{"compound": "Cd3ZnSeTe3", "space_group": "Cm", "method": "DFT-r2SCAN", "lowest ω_opt(Γ) (< 0 if imaginary) [cm^-1]": 30.63}
{"compound": "CsRb3H4Se4", "space_group": "P1", "system": "-2% uniaxial strain along [100]", "method": "DFT-r2SCAN", "lowest ω_opt(Γ) (< 0 if imaginary) [cm^-1]": 25.99, "direction-averaged optical dielectric constant": 2.878, "directionally averaged long-wavelength refractive index": 1.696}
{"compound": "K2SrPb2Se4", "space_group": "C2/m", "method": "DFT-r2SCAN", "lowest ω_opt(Γ) (< 0 if imaginary) [cm^-1]": 31.31}
{"compound": "Ba3SrGe2Te8", "space_group": "Pm", "method": "DFT-r2SCAN", "lowest ω_opt(Γ) (< 0 if imaginary) [cm^-1]": -33.90}